Calculated properties

Calculations on tetragonal Al₄Co₃Fe [P4/mmm] with r²SCAN yield a calculated band gap of 0.00 eV. With r2SCAN+D3(BJ), we obtain for hexagonal HI₂Y [P6₃/mmc] a calculated band gap of 3.18 eV.